When a neutral Se vacancy (site 2 of 4) in TaMo3Se4Te4 (space group P1) (24-atom cell) is calculated with HSE03, the DOS near E_F (about ±0.4 eV) is 0.114 states/eV per atom.
When Te(Zr) (q = 0) in ZrPt2S2Te4 (space group P3m1, no. 156) (36 atoms per supercell) is calculated with r2SCAN+rVV10, the DOS near E_F (about ±0.4 eV) is 0.375 states/eV per atom.
We ran r²SCAN on a neutral Co-on-Hf antisite (next to 12 Co, 3 Hf and 1 Nb) in Hf3NbCo8 (space group R3m) (36-atom cell) and found that its DOS near E_F (about ±0.4 eV) is 0.943 states/eV per atom, its spin polarization near the Fermi level is -22.69 %, its net μ_spin per cell is 28.66 μB and its maximum site-projected spin moment is 1.732 μB.
We ran GGA-PBEsol on the Hf-Zr-Ir-Cu compound HfZr2Ir2Cu (space group C2/m, no. 12) (remark: doubtful: it relaxed to a cell whose proportions differ from the given one's by over 8%) and found that its DOS near E_F (about ±0.4 eV) is 0.668 states/eV per atom and its Zr3Ir2Cu–Hf3Ir2Cu mixing energy (Cmmm endmembers as reference) is -2.529 meV per atom.
When Pt(W) (q = 0) in Nb-W-Pt compound Nb6WPt (space group I4/mmm, no. 139) (32 atoms per supercell) is calculated with r²SCAN, the DOS near E_F (about ±0.4 eV) is 0.794 states/eV per atom.
We ran rVV10 on TiMo3S2Te6 (space group Pm, no. 6) and found that its DOS near E_F (about ±0.4 eV) is 0.411 states/eV per atom.
When Vac(O) (q = 0) (site 6 of 8) in hafnium niobium titanium oxide HfNbTi2O8 (space group Pmm2, no. 25) (24 atoms per supercell) is calculated with v2-sregTM, the DOS near E_F (about ±0.4 eV) is 0.409 states/eV per atom.
When the Zr-Ta-W compound ZrTaW4 (space group P63mc, no. 186) is calculated with r²SCAN, the DOS near E_F (about ±0.4 eV) is 0.547 states/eV per atom and the TaW2–ZrW2 mixing energy (P63/mmc endmembers as reference) is -7.948 meV per atom.
When Ca(Y) in Y-Ir-Al compound Y2IrAl3 (space group P63/mmc, no. 194) (1 out of 12) is calculated with LDA, the DOS near E_F (about ±0.4 eV) is 0.563 states/eV per atom.
We ran r²SCAN on Hg(Al) in Mn-Al compound MnAl (space group Pm-3m, no. 221) (1 out of 16) and found that its DOS near E_F (about ±0.4 eV) is 0.571 states/eV per atom, its spin polarization near the Fermi level is -20.96 %, its net μ_spin per cell is 46.56 μB and its maximum site-projected spin moment is 3.083 μB.
When Zn(Ni) in Co-Ni-Sn compound CoNi2Sn4 (space group R-3m, no. 166) (1 out of 8) is calculated with LDA, the DOS near E_F (about ±0.4 eV) is 0.552 states/eV per atom.
We ran GGA-PBEsol on Vac(Ni) (q = 0) in cobalt nickel tungsten phosphide CoNiW2P4 (space group P-3m1, no. 164) (32 atoms per supercell) and found that its DOS near E_F (about ±0.4 eV) is 0.353 states/eV per atom.